DFT results

clean Mo(110), surface Mo atom (bonded to 10 Mo, and to 2 C and O of the adsorbate; 0.1 Å above the adsorbate-free surface's top heavy atom) beside intact adsorbed 2,2,6,6-tetramethyl-3,5-heptanedione (enol), coverage 0.65 per nm²; r²SCAN ΔSCF on r²SCAN+rVV10 geometries (remark: its lab check passed, but had no case like this); Mo 3d5/2 core-level binding energy relative to E_F (calibrated against one experimental peak) 227.77 eV; binding energy offset of the molybdenum 3d5/2 photoemission peak from the substrate's own peak -0.13 eV; initial-state component of the Mo 3d5/2 binding energy shift with respect to the substrate line 0.00 eV; final-state relaxation term in BE(Mo 3d5/2) − BE(substrate Mo 3d5/2) -0.13 eV